clean molybdenum (110) surface, MoO2Cl2 adsorbed on a full inhibitor layer of hexafluoroacetylacetone (enol) (bound by Hhfac → C5HO2F6* + ½ H2; 2.6 per nm²), less one molecule per cell,, A = 1.54 nm² per cell / r²SCAN+rVV10 / smallest adsorbate–substrate Mo–Mo separation: 2.71 angstrom / d_min(O_molecule–Mo_surface): 2.00 angstrom / vertical distance of the precursor's Mo above the undisturbed layer's highest heavy atom: -2.2 angstrom / net charge of the adsorbed molecule by Bader charge analysis: -1.46 e